DFT results

intermediate in the aqueous cleavage of the Ge-F bond of [GeF4-F]⁻ by OH⁻, 3 further explicit waters, etchant at 1 mol/L, associative path; at this point: adduct / ωB97M-V/SMD//B3LYP-D4 (remark: continuum solvation is poor at so high a charge) / Wiberg bond index (WBI) for the Ge-F bond to the departing group: 0.47 / q_IAO(central Ge): 1.85 e / IAO charge q(F) of the leaving atom: -0.62 e / Wiberg bond order of the new Ge–O bond: 0.60